{"formula": "Ti2CN", "sg": "P4/mmm", "case": "+2% uniaxial strain along [100], other dimensions held", "xc": "GGA-PBE", "density of states at the Fermi level [states/eV per atom]": 0.329, "Fermi-surface average of vF [10⁵ m/s]": 5.832, "strain energy [meV atom⁻¹]": 6.238, "σ (uniaxial, tension positive) [GPa]": 9.805}
{"formula": "TaNb", "sg": "Cmmm", "case": "on the lattice of TaMo", "xc": "GGA-PBEsol", "density of states at the Fermi level [states/eV per atom]": 1.325, "Fermi-surface average of vF [10⁵ m/s]": 5.606}
{"formula": "SrSc2NbO6", "sg": "R32", "case": "at 4.5 GPa", "xc": "GGA-PBEsol", "density of states at the Fermi level [states/eV per atom]": 0.597}
{"formula": "ordered Ta0.5Nb0.5C", "sg": "P-6m2", "case": "+1.5% biaxial strain in the (10-10) plane", "xc": "AM05", "density of states at the Fermi level [states/eV per atom]": 0.819, "Fermi-surface average of vF [10⁵ m/s]": 3.659}
{"formula": "Ta2TiC2", "sg": "R-3m", "xc": "GGA-PBEsol", "density of states at the Fermi level [states/eV per atom]": 0.229}
{"formula": "AuBi4", "sg": "P4/nbm", "xc": "GGA-PBE", "density of states at the Fermi level [states/eV per atom]": 0.600}
{"formula": "cubic Laves phase HfZn2", "xc": "r2SCAN+SOC", "density of states at the Fermi level [states/eV per atom]": 1.242, "shear modulus (VRH average) [GPa]": 68.80, "E_Hill [GPa]": 173.9, "elastic modulus C11 [GPa]": 213.6, "elastic modulus C12 [GPa]": 77.06, "elastic modulus C44 [GPa]": 69.17}
{"formula": "SnPbGe2", "sg": "P-4m2", "case": "-3% uniaxial strain along [001], other dimensions held", "xc": "GGA-PBE", "density of states at the Fermi level [states/eV per atom]": 0.095}
{"formula": "NbN", "sg": "P63mc", "xc": "GGA-PBE", "density of states at the Fermi level [states/eV per atom]": 0.291, "Fermi-surface average of vF [10⁵ m/s]": 3.124, "relative energy vs. the P63/mmc polymorph [meV atom⁻¹]": 359.5}
{"formula": "Nb2SC", "sg": "Imm2", "xc": "r²SCAN", "density of states at the Fermi level [states/eV per atom]": 0.148}
{"formula": "Mn6IrPt", "sg": "P-6m2", "case": "+0.5% biaxial strain in the (0001) plane", "xc": "vdW-DF-C09", "density of states at the Fermi level [states/eV per atom]": 0.770}
{"formula": "VW", "sg": "Cmmm", "case": "+2% biaxial strain in the (001) plane", "xc": "GGA-PBE", "density of states at the Fermi level [states/eV per atom]": 0.893, "Fermi-surface average of vF [10⁵ m/s]": 5.003, "average of the two in-plane principal stresses (tension taken as positive) [GPa]": 7.067}
{"formula": "cobalt monosilicide", "sg": "Fm-3m", "xc": "GGA-PBE", "density of states at the Fermi level [states/eV per atom]": 0.662, "Fermi-surface average of vF [10⁵ m/s]": 4.703}
{"formula": "YCd4PO4", "sg": "P4/mmm", "case": "+2.4% biaxial strain in the (001) plane, other dimensions held", "xc": "GGA-PBE", "remark": "doubtful: the k-mesh, or the interpolation on it, may be too coarse", "density of states at the Fermi level [states/eV per atom]": 0.016}
{"formula": "MgCoNi2C", "sg": "P4/mmm", "case": "+3% shear strain between [100] and [001]", "xc": "GGA-PBEsol", "density of states at the Fermi level [states/eV per atom]": 0.700, "strain energy [meV atom⁻¹]": 2.538, "shear stress σs [GPa]": 2.471}
{"formula": "Pb2SnNbO6", "sg": "P4/mmm", "case": "at 9 GPa", "xc": "revTPSS", "density of states at the Fermi level [states/eV per atom]": 0.388}
{"formula": "Y6AlC2Pb", "sg": "P4/mmm", "xc": "LDA", "density of states at the Fermi level [states/eV per atom]": 0.315}
{"formula": "Cd3S2Se", "sg": "P-3m1", "case": "+1.5% biaxial strain in the (10-10) plane", "xc": "PBEsol+SOC", "density of states at the Fermi level [states/eV per atom]": 0.099}
{"formula": "AuCuPd", "sg": "P2/m", "case": "+1.2% shear strain between [100] and [010]", "xc": "GGA-PBE", "density of states at the Fermi level [states/eV per atom]": 0.330}
{"formula": "GaAlNP", "sg": "Pmm2", "case": "+1% uniaxial strain along [100]", "xc": "TPSS", "density of states at the Fermi level [states/eV per atom]": 0.018}
{"formula": "CePd2Si2", "sg": "I4/mmm", "case": "-0.8% biaxial strain in the (001) plane", "xc": "PW91", "density of states at the Fermi level [states/eV per atom]": 1.161}
{"formula": "ScCd3Ag4", "sg": "Im-3m", "xc": "vdW-DF2", "density of states at the Fermi level [states/eV per atom]": 0.569}
{"formula": "La2TiGaO6", "sg": "P4/mmm", "xc": "GGA-PBE", "density of states at the Fermi level [states/eV per atom]": 0.300, "largest single-site spin moment (m_max) [μ_B]": 0.547}
{"formula": "ordered Zr0.5Hf0.5H2", "sg": "C2/m", "xc": "GGA-PBEsol", "density of states at the Fermi level [states/eV per atom]": 0.185}